Computed values

At the optB86b-vdW level, the AbA BaB AcA CaC stacking configuration of 4-layer MoS2 (stacking notation starts at the bottom, capitals mark anions) (remark: not checked against measurements) shows a vdW gap d_vdW between layers 1 and 2 from the bottom (atomic plane to atomic plane) of 3.060 angstrom, a vdW gap d_vdW between layers 2 and 3 from the bottom (atomic plane to atomic plane) of 3.038 angstrom and a vdW gap d_vdW between layers 3 and 4 from the bottom (atomic plane to atomic plane) of 3.059 angstrom.
According to LDA, WS2 (4 layers, stacked AbA BcB AbA BaB) (stacking notation starts at the bottom, capitals mark anions) (remark: not checked against measurements) has a vdW gap d_vdW between layers 1 and 2 from the bottom (atomic plane to atomic plane) of 2.936 angstrom, a vdW gap d_vdW between layers 2 and 3 from the bottom (atomic plane to atomic plane) of 2.941 angstrom and a vdW gap d_vdW between layers 3 and 4 from the bottom (atomic plane to atomic plane) of 2.944 angstrom.
At the LDA level, a 5-layer stack of BN in Ab Bc Ab Ba Cb stacking (stacking notation starts at the bottom, capitals mark anions) (remark: not checked against measurements) shows a vdW gap d_vdW between layers 1 and 2 from the bottom (atomic plane to atomic plane) of 3.227 angstrom, a vdW gap d_vdW between layers 2 and 3 from the bottom (atomic plane to atomic plane) of 3.227 angstrom, a vdW gap d_vdW between layers 3 and 4 from the bottom (atomic plane to atomic plane) of 3.254 angstrom and a vdW gap d_vdW between layers 4 and 5 from the bottom (atomic plane to atomic plane) of 3.229 angstrom.
At the rev-vdW-DF2 level, a stack of MoSe2, MoSe2 and WSe2 (bottom to top) in AbA CaC BcB stacking (bottom-up stacking notation, uppercase anions, strained into a commensurate 1×1 cell) (remark: not checked against measurements) shows a vdW gap d_vdW between layers 1 and 2 from the bottom (atomic plane to atomic plane) of 3.155 angstrom and a vdW gap d_vdW between layers 2 and 3 from the bottom (atomic plane to atomic plane) of 3.167 angstrom.
At the r2SCAN+rVV10 level, a 4-layer stack of H-MoTe2 in AbA BaB AbA BaB stacking (stacking notation starts at the bottom, capitals mark anions) shows a vdW gap d_vdW between layers 1 and 2 from the bottom (atomic plane to atomic plane) of 3.529 angstrom, a vdW gap d_vdW between layers 2 and 3 from the bottom (atomic plane to atomic plane) of 3.526 angstrom and a vdW gap d_vdW between layers 3 and 4 from the bottom (atomic plane to atomic plane) of 3.529 angstrom.
According to r2SCAN+rVV10, an AbA BcB CaC AbA homostructure of 4 WSe2 monolayers (stacking notation starts at the bottom, capitals mark anions) has a vdW gap d_vdW between layers 1 and 2 from the bottom (atomic plane to atomic plane) of 3.280 angstrom, a vdW gap d_vdW between layers 2 and 3 from the bottom (atomic plane to atomic plane) of 3.275 angstrom and a vdW gap d_vdW between layers 3 and 4 from the bottom (atomic plane to atomic plane) of 3.280 angstrom.
According to LDA, a 3-layer stack of GaS in AbbA BccB CbbC stacking (sites lettered from the bottom, anions in capitals) (remark: not checked against measurements) has a vdW gap d_vdW between layers 1 and 2 from the bottom (atomic plane to atomic plane) of 3.009 angstrom and a vdW gap d_vdW between layers 2 and 3 from the bottom (atomic plane to atomic plane) of 3.054 angstrom.
According to r2SCAN+rVV10, a 4-layer stack of InSe in AbbA BccB CaaC AbbA stacking (stacking notation starts at the bottom, capitals mark anions) has a vdW gap d_vdW between layers 1 and 2 from the bottom (atomic plane to atomic plane) of 3.123 angstrom, a vdW gap d_vdW between layers 2 and 3 from the bottom (atomic plane to atomic plane) of 3.116 angstrom and a vdW gap d_vdW between layers 3 and 4 from the bottom (atomic plane to atomic plane) of 3.123 angstrom.
At the LDA level, a 4-layer stack of MoSe2 in AbA BaB AcA CaC stacking (sites lettered from the bottom, anions in capitals) (remark: not checked against measurements) shows a vdW gap d_vdW between layers 1 and 2 from the bottom (atomic plane to atomic plane) of 3.048 angstrom, a vdW gap d_vdW between layers 2 and 3 from the bottom (atomic plane to atomic plane) of 3.049 angstrom and a vdW gap d_vdW between layers 3 and 4 from the bottom (atomic plane to atomic plane) of 3.047 angstrom.
At the r2SCAN+rVV10 level, a 3-layer stack of MoSi2N4 in AbBcBbA BaAcAaB AbBcBbA stacking (stacking notation starts at the bottom, capitals mark anions) shows a vdW gap d_vdW between layers 1 and 2 from the bottom (atomic plane to atomic plane) of 2.897 angstrom and a vdW gap d_vdW between layers 2 and 3 from the bottom (atomic plane to atomic plane) of 2.897 angstrom.
According to rev-vdW-DF2, a 5-layer stack of GaSe in AbbA BccB CaaC AbbA BccB stacking (stacking notation starts at the bottom, capitals mark anions) (remark: not checked against measurements) has a vdW gap d_vdW between layers 1 and 2 from the bottom (atomic plane to atomic plane) of 3.219 angstrom, a vdW gap d_vdW between layers 2 and 3 from the bottom (atomic plane to atomic plane) of 3.214 angstrom, a vdW gap d_vdW between layers 3 and 4 from the bottom (atomic plane to atomic plane) of 3.213 angstrom and a vdW gap d_vdW between layers 4 and 5 from the bottom (atomic plane to atomic plane) of 3.219 angstrom.
At the LDA level, a stack of MoS2, MoS2 and WS2 (bottom to top) in AbA BcB AbA stacking (bottom-up stacking notation, uppercase anions, strained into a commensurate 1×1 cell) (remark: not checked against measurements) shows a vdW gap d_vdW between layers 1 and 2 from the bottom (atomic plane to atomic plane) of 2.890 angstrom and a vdW gap d_vdW between layers 2 and 3 from the bottom (atomic plane to atomic plane) of 2.913 angstrom.